Simulation summary

With SCAN, we obtain for Al2LuLaO6 (space group R32) a hole mass (harmonic mean over directions) of 0.975 m_e.
Calculations on NaGaAsH (space group P63mc) with EV93 yield a hole mass (harmonic mean over directions) of 0.234 m_e.
Calculations on C14H9I (space group Pnma) (at p = 1.5 GPa) with r2SCAN+D4+SOC (remark: doubtful) yield a hole mass (harmonic mean over directions) of 2.548 m_e.
Calculations on C6H6Se4 (space group P21) with EV93 (remark: doubtful) yield a hole mass (harmonic mean over directions) of 2.724 m_e.
With DFT (PBEsol), we obtain for ordered AlP0.25As0.25Sb0.5 (space group Cm) a hole mass (harmonic mean over directions) of 0.222 m_e.
With DFT (PBEsol), we obtain for TeSe3O (space group P1) (at 4 GPa) (remark: doubtful) a hole mass (harmonic mean over directions) of 0.513 m_e.
With DFT (PBEsol), we obtain for AlAgHBr3 (space group P1) a hole mass (harmonic mean over directions) of 1.329 m_e.
Calculations on ordered In0.75Al0.25P0.375As0.625 (space group R3m) with r2SCAN meta-GGA yield a hole mass (harmonic mean over directions) of 0.173 m_e.
With GLLB-SC, we obtain for β-BeO (-3% axial strain in the [100] direction) a hole mass (harmonic mean over directions) of 1.726 m_e.
With r2SCAN meta-GGA, we obtain for SrSn3Ti4O12 (space group Amm2) (remark: doubtful) a hole mass (harmonic mean over directions) of 0.874 m_e.
Calculations on AgAlBa2O4 (space group P4/mmm) with mBJ (remark: doubtful) yield a hole mass (harmonic mean over directions) of 1.216 m_e.
With rev-vdW-DF2, we obtain for SnZrHf2S8 (space group P1) a hole mass (harmonic mean over directions) of 0.697 m_e.